Computed values

Crystal & Space group & Theory & Result \\
\hline
VTcOsP & I-4 & r2SCAN & density 11.70 g/cm³; cohesive energy 6.04 eV/atom; states at Fermi level 0.741 per eV per atom \\
Na$_{2}$TiO$_{3}$ & Cmc2$_{1}$ & HSE06 & net moment 0.00 μB per atom \\